First-principles data

At the HSE06 with spin-orbit coupling level, AlInBi2Se6 (R3m) shows an E_g (HSE06+SOC) of 0.62 eV, a spin splitting at the top of the valence band with the HSE06 hybrid functional of 149 meV, a HSE06 Rashba coefficient α_R at the VBM of 1.19 eV Å, a HSE06 spin splitting at the conduction band minimum of 169 meV, a HSE06 conduction-band-edge Rashba constant of 1.85 eV Å and a difference between the minimum direct gap and the fundamental gap (HSE06+SOC) of 0.02 eV.
According to HSE06 with spin-orbit coupling, antimony selenide (R3m) has an E_g (HSE06+SOC) of 0.00 eV. In experiments on Sb2Se3 (phase not stated), the band gap is 1.2 eV (direct, approximate).
According to HSE06 with spin-orbit coupling, Bi3Te4I (R3m) has an E_g (HSE06+SOC) of 0.00 eV.
According to HSE06 with spin-orbit coupling, Zr3Po3Cl14 (P1) has an E_g (HSE06+SOC) of 0.96 eV, a spin splitting at the top of the valence band with the HSE06 hybrid functional of 308 meV, a HSE06 Rashba coefficient α_R at the VBM of 2.40 eV Å, a uniaxial share of the spin texture around the valence band maximum, calculated with HSE06 of 99 %, an overall single-axis fraction of the VBM spin texture (HSE06) of 99 % and a HSE06 spin splitting at the conduction band minimum of 173 meV.
At the HSE06 with spin-orbit coupling level, GaOs3SiP (P2_12_12_1) shows an E_g (HSE06+SOC) of 0.57 eV, a spin splitting at the top of the valence band with the HSE06 hybrid functional of 360 meV, a HSE06 spin splitting at the conduction band minimum of 125 meV, a HSE06 conduction-band-edge Rashba constant of 0.94 eV Å, a proportion of conduction band edge spin polarization along one axis, HSE06 hybrid functional of 100 % and an overall weight of one spin axis in the CB-edge spin texture with the HSE06 hybrid functional of 100 %.
At the HSE06 with spin-orbit coupling level, CdGa2Ge2Te2Br2 (P-3m1) shows an E_g (HSE06+SOC) of 1.31 eV, a spin splitting at the top of the valence band with the HSE06 hybrid functional of 0.000 meV, a HSE06 Rashba coefficient α_R at the VBM of 0.00 eV Å, a HSE06 spin splitting at the conduction band minimum of 0.000 meV, a HSE06 conduction-band-edge Rashba constant of 0.00 eV Å and a valley splitting at the valence band maximum (HSE06) of 0.000 meV.